## gaseous AsMe2(tBu), name: (tert-butyl)dimethylarsine
binary-encounter-Bethe (BEB) theory on G0W0 levels//ωB97X-D3(BJ) results
remark: not checked against measurements
total electron-impact ionization cross section at 10 eV: 0.409 Å²
total electron-impact ionization cross section at 12 eV: 1.30 Å²
total electron-impact ionization cross section at 15 eV: 3.68 Å²
total electron-impact ionization cross section at 20 eV: 9.07 Å²
total electron-impact ionization cross section at 30 eV: 16.5 Å²
total electron-impact ionization cross section at 50 eV: 22.1 Å²

## interstitial H in amorphous In-Ga-Zn oxide (In:Ga:Zn = 3:1:1), mean over sites
DD-PBE0 + transition-state theory with r²SCAN prefactors results
remark: a learned potential made the glass; not checked against measurements; in r2SCAN it would probably ionise first at some sites; leaves out hops that are too fast for the theory, which lowers the mean
log10 of the lowest-barrier hop's rate per second (charge -1, H moves among the metals, at 250 °C): 5.6
log10 of the lowest-barrier hop's rate per second (charge -1, H moves among the metals, at 400 °C): 7.3